First-principles data

crystal & space group & case & method & result \\
\hline
HgCd intermetallic & P6/mmm & wavelength: 633, thickness: 10 & r²SCAN & minimum ħω_p over polarizations 6.54 eV; reflectance at 633 nm 65 %; LSPR quality factor −ε′/ε″ (λ = 633 nm) 0.68; CIE 1976 lightness (L*) 90; a* -6; CIELAB b* -3 \\
zirconium triiodide & P6$_{3}$/mcm & - & r2SCAN+rVV10 & minimum ħω_p over polarizations 0.76 eV; solar absorptance of a flat surface 74 %; LSPR quality factor −ε′/ε″ (λ = 633 nm) 0.00; reflectance at 633 nm 15 %; daylight transmittance at a film thickness of 10 nm 88 %; polarised reflectance contrast ΔR at 633 nm 14 points \\
YPd & Pm-3m & wavelength: 633, thickness: 10 & PBE & minimum ħω_p over polarizations 6.23 eV; first plasmon energy 10.44 eV; energy width ΔE of the transparent range above the lowest plasmon resonance 0.74 eV; reflectance at 633 nm 55 %; LSPR quality factor −ε′/ε″ (λ = 633 nm) 0.58; CIE 1976 lightness (L*) 72 \\
CsCl-type CdCa & - & wavelength: 250, thickness: 10 & PBE & minimum ħω_p over polarizations 6.03 eV; reflectance at 250 nm 35 %; LSPR quality factor −ε′/ε″ (λ = 250 nm) 0.43; CIE 1976 lightness (L*) 83; a* -3; CIELAB b* 4 \\
LiSnSb & F-43m & wavelength: 300, thickness: 10 & PBEsol & minimum ħω_p over polarizations 2.11 eV; energy width ΔE of the transparent range above the lowest plasmon resonance 0.00 eV; reflectance at 300 nm 60 %; LSPR quality factor −ε′/ε″ (λ = 300 nm) 1.65; CIE 1976 lightness (L*) 96; a* 0.00 \\
Rb$_{3}$Au$_{7}$ intermetallic & Cmmm & - & r²SCAN & minimum ħω_p over polarizations 2.51 eV; solar absorptance of a flat surface 56 %; LSPR quality factor −ε′/ε″ (λ = 633 nm) 0.00; reflectance at 633 nm 33 %; daylight transmittance at a film thickness of 10 nm 42 %; polarised reflectance contrast ΔR at 633 nm 26 points \\
Na$_{4}$PtAu intermetallic & I422 & wavelength: 633, thickness: 10 & PBEsol & minimum ħω_p over polarizations 3.80 eV; reflectance at 633 nm 52 %; LSPR quality factor −ε′/ε″ (λ = 633 nm) 0.91; CIE 1976 lightness (L*) 73; a* 2; CIELAB b* 8 \\
BiAc$_{2}$SbO$_{2}$ & P$\bar{4}$m2 & - & r2SCAN+rVV10 & minimum ħω_p over polarizations 0.74 eV; solar absorptance of a flat surface 39 %; LSPR quality factor −ε′/ε″ (λ = 633 nm) 3.07; reflectance at 633 nm 67 %; daylight transmittance at a film thickness of 10 nm 80 %; polarised reflectance contrast ΔR at 633 nm 68 points \\
MgAgZn intermetallic & Imma & wavelength: 350, thickness: 10 & PBEsol & minimum ħω_p over polarizations 5.91 eV; plasma frequency anisotropy ω$_{p}$,mid/ω$_{p}$,max along the principal axes 0.94; reflectance at 350 nm 74 %; LSPR quality factor −ε′/ε″ (λ = 350 nm) 1.64; CIE 1976 lightness (L*) 87; a* 3 \\
Lu$_{2}$SnO$_{2}$ (lutetium tin oxide) & I4/mmm & - & r2SCAN+rVV10 & minimum ħω_p over polarizations 0.58 eV; solar absorptance of a flat surface 44 %; LSPR quality factor −ε′/ε″ (λ = 633 nm) 0.54; reflectance at 633 nm 66 %; daylight transmittance at a film thickness of 10 nm 94 %; polarised reflectance contrast ΔR at 633 nm 65 points \\
Mg$_{2}$PdGa intermetallic & F$\bar{4}$3m & - & r²SCAN & minimum ħω_p over polarizations 6.94 eV; solar absorptance of a flat surface 35 %; LSPR quality factor −ε′/ε″ (λ = 633 nm) 0.00; reflectance at 633 nm 48 %; daylight transmittance at a film thickness of 10 nm 20 %; polarised reflectance contrast ΔR at 633 nm 0 points \\
LiRuGa$_{2}$ intermetallic & Fm$\bar{3}$m & - & r²SCAN & minimum ħω_p over polarizations 6.72 eV; solar absorptance of a flat surface 32 %; LSPR quality factor −ε′/ε″ (λ = 633 nm) 0.43; reflectance at 633 nm 62 %; daylight transmittance at a film thickness of 10 nm 26 %; polarised reflectance contrast ΔR at 633 nm 0 points \\
Mg$_{2}$PdIn$_{2}$ intermetallic & P4/mmm & wavelength: 633, thickness: 10 & r²SCAN & minimum ħω_p over polarizations 5.67 eV; plasma frequency anisotropy ω$_{p}$,mid/ω$_{p}$,max along the principal axes 1; reflectance at 633 nm 86 %; LSPR quality factor −ε′/ε″ (λ = 633 nm) 2.05; CIE 1976 lightness (L*) 94; a* -2 \\
ThPtP & I41md & wavelength: 633, thickness: 10 & PBEsol & minimum ħω_p over polarizations 1.96 eV; plasma frequency anisotropy ω$_{p}$,mid/ω$_{p}$,max along the principal axes 1; reflectance at 633 nm 43 %; LSPR quality factor −ε′/ε″ (λ = 633 nm) 0.00; CIE 1976 lightness (L*) 72; a* -2 \\
TlBa$_{2}$BiO$_{6}$ (thallium barium bismuth oxide) & Fm$\bar{3}$m & wavelength: 633, thickness: 200 & PBEsol & minimum ħω_p over polarizations 1.58 eV; reflectance at 633 nm 18 %; LSPR quality factor −ε′/ε″ (λ = 633 nm) 0.00; CIE 1976 lightness (L*) 49; a* 0.00; CIELAB b* 0.00 \\
Li2ZnAl & F-43m & - & r²SCAN & minimum ħω_p over polarizations 7.22 eV; solar absorptance of a flat surface 29 %; LSPR quality factor −ε′/ε″ (λ = 633 nm) 2.05; reflectance at 633 nm 68 %; daylight transmittance at a film thickness of 10 nm 73 %; polarised reflectance contrast ΔR at 633 nm 0 points \\
CuSeS & P2$_{1}$3 & wavelength: 633, thickness: 200 & PBEsol & minimum ħω_p over polarizations 3.87 eV; reflectance at 633 nm 31 %; LSPR quality factor −ε′/ε″ (λ = 633 nm) 0.00; CIE 1976 lightness (L*) 68; a* -8; CIELAB b* -4 \\
LuIr$_{2}$B$_{2}$ (lutetium iridium boride) & I4/mmm & wavelength: 633, thickness: 10 & PBEsol & minimum ħω_p over polarizations 4.81 eV; plasma frequency anisotropy ω$_{p}$,mid/ω$_{p}$,max along the principal axes 0.72; reflectance at 633 nm 42 %; LSPR quality factor −ε′/ε″ (λ = 633 nm) 0.00; CIE 1976 lightness (L*) 72; a* 1 \\
Na$_{3}$VPt$_{4}$ intermetallic & I$\bar{4}$3m & wavelength: 633, thickness: 10 & PBE & minimum ħω_p over polarizations 2.59 eV; reflectance at 633 nm 64 %; LSPR quality factor −ε′/ε″ (λ = 633 nm) 0.28; CIE 1976 lightness (L*) 82; a* 2; CIELAB b* 0.00 \\
Na$_{4}$In$_{2}$PbSn intermetallic & Pmmm & - & r2SCAN+rVV10 & minimum ħω_p over polarizations 5.47 eV \\
Li5Pd2Ga & P-4m2 & wavelength: 633, thickness: 10 & PBEsol & minimum ħω_p over polarizations 4.86 eV; plasma frequency anisotropy ω$_{p}$,mid/ω$_{p}$,max along the principal axes 1; reflectance at 633 nm 75 %; LSPR quality factor −ε′/ε″ (λ = 633 nm) 1.43; CIE 1976 lightness (L*) 87; a* 3 \\
LuPdPb intermetallic & P$\bar{6}$2m & wavelength: 633, thickness: 10 & PBE & minimum ħω_p over polarizations 1.99 eV; reflectance at 633 nm 57 %; LSPR quality factor −ε′/ε″ (λ = 633 nm) 0.07; CIE 1976 lightness (L*) 77; a* 4; CIELAB b* 2 \\
Li15Mg6Cu15Sb4 & P-3m1 & - & r²SCAN & minimum ħω_p over polarizations 0.27 eV; plasma frequency anisotropy ω$_{p}$,mid/ω$_{p}$,max along the principal axes 1 \\
Sr2TaO4 & I4/mmm & - & r2SCAN+rVV10 & minimum ħω_p over polarizations 0.68 eV; solar absorptance of a flat surface 63 %; LSPR quality factor −ε′/ε″ (λ = 633 nm) 0.00; reflectance at 633 nm 26 % \\